Calculated properties

NaMnO4 in I41/a, (001) surface by HSE06, with the vacuum from r2SCAN => HSE06 depth of the valence band maximum below the vacuum level 8.86 eV, electron affinity (EA) from the HSE06 hybrid functional 6.09 eV